Compound; Symmetry; Method; Remark; Total magnetic moment per atom [μB/atom]
La3GaO6; Cmc21; HSE06; -; 0.00
La5RhGa2; I4/mcm; r²SCAN+rVV10; -; 0.00
Sn3Te4; Pm-3m; HSE06; -; 0.00
Cs2SiS3; C2/m; r²SCAN+rVV10; -; 0.00
L12 HoAl3; -; r²SCAN; 4f moments left out; 0.00
Ti3Zn3N; Fd-3m; r²SCAN; the magnetic order is undecided; 0.00
HfPS; Immm; HSE06; -; 0.00
La2Rh4Ga3; Cmce; r²SCAN; -; 0.00
Bi3GaSe6; R3m; r²SCAN+rVV10; -; 0.00
YScZn; P4/nmm; r²SCAN+rVV10; -; 0.15
Ga3O3(AsO4); R3m; r²SCAN+rVV10; -; 0.00
Cu2Al6O5(BO3)4; Cm; r²SCAN+U; -; 0.00